Within r2SCAN, monoclinic N₂Nb₃ in No. 15 is found to have a volume of 12.4 Å³ per atom.